Computed values

formula  symmetry  case  method  average volume per atom [Å³ per atom]
calcium zinc oxide Ca3ZnO  Pm-3m  -2% biaxial strain in the (110) plane  r2SCAN meta-GGA  21.5
calcium magnesium oxide CaMgO4  P21/c  P-1 order with 67% unlike pairs  MACE-MPA-0 (machine-learned potential)  11.6
nickel aluminum phosphide Ni12AlP3  P4/mmm  -1.6% biaxial strain in the (100) plane  PET-MAD-S 1.6 (machine-learned potential)  10.2
TiNb4N5  C2/m  at 6 GPa  PET-OMat-S (machine-learned potential)  10.6
Cu4ZnCdSi2S4Se4  P1  +0.5% uniaxial strain along [010]  DFT (PBEsol)  19.7
lead zinc telluride PbZnTe2  I-42d  -  DFT (PBEsol)  35.7
intermetallic TiNb2Mo3  Cmmm  -  PET-MAD-S 1.6 (machine-learned potential)  16.6
Pb2CdS2Se  Immm  -  r2SCAN meta-GGA  25.3
intermetallic HfTi3Co2Au2  Cm  at 5 GPa  DFT (PBEsol)  14.9
intermetallic Zr2PdAu3Al2  P3m1  -  HSEsol  17.6
indium aluminum gallium phosphide In6Al3GaP10  Pm  -  MACE-MPA-0 (machine-learned potential)  24.2
intermetallic TaPt6Sn  P4/mmm  -  vdW-DF  17.2